fluorinated monoclinic ZrO2(-111), with 18.0 F per nm², reaction Zr(NH2)* + 3 F* → Zr vacancy + ZrF3(NH2)(g) at a top Zr atom (originally bonded to 6 F; already out on the surface, 6.4 Å from its lattice site), in a rebuilt form of the surface, 1.33 nm² cell by rev-vdW-DF2//r²SCAN+rVV10 (remark: not checked against measurements; includes a rearrangement of the surface; the surface has many rebuilt forms, and lower ones may exist; the surface is metastable, as it has a lower form) => E<sub>des</sub> of the etch product 2.06 eV